Calculated properties

Q: What does MACE-MPA-0 (machine-learned potential) give for Mg3P4Sb2 [P-43m] (ε_biax = +3.6% in the (001) plane)?
A: The average volume per atom is 26.2 Å3/atom.

Task: estimate the rev-vdW-DF2 result for W2Ti2Se7Te [P3m1].
Answer: density of states within about 0.4 eV of the Fermi energy 0.390 states/eV per atom